First-principles data

* Sr₇Zr(BO₃)₆ (No. 148), Li atom occupying a Sr lattice site (Li_Sr), 18f site at (0.04, 0.46, 0.32): r2SCAN with HSE06 band edges (remark: further charges may be stable) acceptor ionization energy (0/-1) 1.76 eV, E_CBM - E(0/-1) 4.10 eV
* titanium disulfide (TiS₂) (No. 166), neutral S vacancy (V_S), S-rich limit: r2SCAN+rVV10 defect formation energy without geometry optimisation 3.21 eV, variation of the total magnetic moment 0.0 Bohr magnetons
* C₆H₇BrN₂O₃Pb (No. 14): r2SCAN+rVV10 exfoliation energy of the unrelaxed monolayer 32.5 meV Å⁻², stacking period per layer in the parent crystal 9.33 Å, nearest atom-pair distance across the interlayer gap 1.76 Å
* GeAsSe (No. 52), Sb atom occupying a Se lattice site (Sb_Se): r2SCAN+rVV10 with HSE06 band edges ZPL energy for hole capture by the -1 charge state 1.34 eV, Franck-Condon shift dFC for capture of a hole by a center of charge -1 0.13 eV, mean energy of the phonons coupled to hole capture by a centre of charge -1 24 meV, Huang–Rhys factor (lower bound) for hole capture in the -1 charge state 5.4, classical activation energy for non-radiative capture of a hole by the defect with charge -1 2.79 eV, luminescence band maximum for radiative capture of a hole by the defect with charge -1 1.21 eV